Computed values

crystal, space group, theory, remark, mean electron effective mass [m_e]
Hf₂ZrSiO₈, Cm, DFT-PBE, doubtful, 0.96